Computed values

Formula	Space group	Method	Result
CaRb6Te4	P6_3mc, no. 186	r2SCAN+rVV10	volume 45.9 Å³ per atom
La3Rh4Sn4	Immm, no. 71	r²SCAN	La 5d electron count per atom (filled states) 2.1; La 5d-band center vs. EF (occupied states) -2.49 eV; La 4f electron count per atom (filled states) 0.2; La 4f-band center vs. EF (occupied states) -1.70 eV; Rh 4d electron count per atom (filled states) 8.5; Rh 4d-band center vs. EF (occupied states) -2.26 eV
NO3Sr2Ta	Immm, no. 71	r²SCAN	r2SCAN band gap before spin-orbit correction 1.07 eV
GdCrI6	C2	HSE06	calculated direct band gap 2.05 eV; calculated band gap including spin-orbit coupling 1.61 eV